With DFT-PBEsol, we obtain for monoclinic Al$_{6}$Sc$_{9}$C$_{2}$N$_{13}$ in Cm, No. 8 (two solute atoms near each other) a closest separation of the C atom pair of 1.573 Å.

With DFT-r2SCAN, we obtain for triclinic Al$_{6}$In$_{3}$CN$_{8}$ in P1, No. 1 (long dopant–dopant distance) a closest separation of the C atom pair of 4.599 Å.